{"formula": "BaCoP₂O₈", "sg": "R3̄", "xc": "HSE", "max abs(m) in Co atomic spheres [μ_B]": 0.98}
{"formula": "PbMnCl4", "sg": "I41/amd", "xc": "HSE", "max abs(m) in Mn atomic spheres [μ_B]": 4.33}
{"formula": "VTa₂Mg₂O₈", "sg": "C2/c", "xc": "HSE", "max abs(m) in V atomic spheres [μ_B]": 2.22}
{"formula": "TiNaRb₂Cl₆", "sg": "C2/m", "xc": "HSE", "max abs(m) in Ti atomic spheres [μ_B]": 0.82}
{"formula": "CoBa₂CsO₄", "sg": "Cmcm", "xc": "HSE", "max abs(m) in Co atomic spheres [μ_B]": 2.79, "max abs(m) in O atomic spheres [μ_B]": 0.27}
{"formula": "CrFeO₂F₂", "sg": "Pmm2", "xc": "HSE", "max abs(m) in Fe atomic spheres [μ_B]": 4.02, "max abs(m) in Cr atomic spheres [μ_B]": 2.45, "max abs(m) in O atomic spheres [μ_B]": 0.21, "max abs(m) in F atomic spheres [μ_B]": 0.15}
{"formula": "Ir₂MgBa₃O₉", "sg": "P3̄m1", "xc": "HSE", "max abs(m) in Ir atomic spheres [μ_B]": 0.85, "max abs(m) in O atomic spheres [μ_B]": 0.23}
{"formula": "CuK₂H₂F₈", "sg": "P2₁/c", "xc": "HSE", "max abs(m) in Cu atomic spheres [μ_B]": 0.58, "max abs(m) in F atomic spheres [μ_B]": 0.16}
{"formula": "LaTiS3", "sg": "Pnma", "xc": "HSE", "max abs(m) in Ti atomic spheres [μ_B]": 0.74}
{"formula": "Fe₂AgSrCl₈", "sg": "C2/m", "xc": "HSE", "max abs(m) in Fe atomic spheres [μ_B]": 3.92, "max abs(m) in Cl atomic spheres [μ_B]": 0.17}
{"formula": "Mg2VWO6", "sg": "P21/c", "xc": "HSE", "max abs(m) in V atomic spheres [μ_B]": 1.54, "max abs(m) in W atomic spheres [μ_B]": 0.40}
{"formula": "KHg2FeCl8", "sg": "P-1", "xc": "HSE", "max abs(m) in Fe atomic spheres [μ_B]": 4.09, "max abs(m) in Cl atomic spheres [μ_B]": 0.12}
{"formula": "ScSr₂Sb₂", "sg": "Ibam", "xc": "HSE", "max abs(m) in Sc atomic spheres [μ_B]": 0.54}
{"formula": "CrCs₂I₄", "sg": "I4/mmm", "xc": "HSE", "max abs(m) in Cr atomic spheres [μ_B]": 3.75}
{"formula": "SrCoF4", "sg": "I4/mcm", "xc": "HSE", "max abs(m) in Co atomic spheres [μ_B]": 2.60}
{"formula": "Ti₂VO₇P", "sg": "P1", "xc": "HSE", "max abs(m) in V atomic spheres [μ_B]": 2.18, "max abs(m) in Ti atomic spheres [μ_B]": 0.69}
{"formula": "PuMnI₆", "sg": "P3̄1m", "xc": "HSE", "max abs(m) in Mn atomic spheres [μ_B]": 4.58, "max abs(m) in Pu atomic spheres [μ_B]": 4.41}
{"formula": "ScCeNaCl₆", "sg": "C2/c", "xc": "HSE", "max abs(m) in Ce atomic spheres [μ_B]": 1.10, "max abs(m) in Sc atomic spheres [μ_B]": 0.48}
{"formula": "TiAgTeO₆", "sg": "C2/c", "xc": "HSE", "max abs(m) in Ag atomic spheres [μ_B]": 0.56}
{"formula": "MnMgF₄", "sg": "Cm", "xc": "HSE", "max abs(m) in Mn atomic spheres [μ_B]": 4.21}
{"formula": "VTl₃F₆", "sg": "R3̄m", "xc": "HSE", "max abs(m) in V atomic spheres [μ_B]": 1.55}
{"formula": "CeNaRb₂F₆", "sg": "I4/m", "xc": "HSE", "max abs(m) in Ce atomic spheres [μ_B]": 0.93}
{"formula": "InAg₃Br₂Cl₆", "sg": "C2/m", "xc": "HSE", "max abs(m) in Ag atomic spheres [μ_B]": 0.32, "max abs(m) in Br atomic spheres [μ_B]": 0.25}
{"formula": "PbFeO4", "sg": "P2/c", "xc": "HSE", "max abs(m) in Fe atomic spheres [μ_B]": 3.30}